Ti2P2As3Br3 [Cm] / PET-OMat-S (machine-learned potential) (remark: doubtful: it includes the strain energy of another functional's geometry) / formation energy per atom: -0.4 eV per atom
CdMn3Te4 [P-3m1], ferromagnetically ordered / vdW-DF-C09 (remark: doubtful: it includes the strain energy of another functional's geometry) / formation energy per atom: 0.0 eV per atom
B1 VC / PET-OMat-S (machine-learned potential) / formation energy per atom: -0.5 eV per atom; vs measured: formation enthalpy -102.6 kJ/mol (298 K)
PdNiGe [Amm2] / GGA-PBEsol / formation energy per atom: -0.4 eV per atom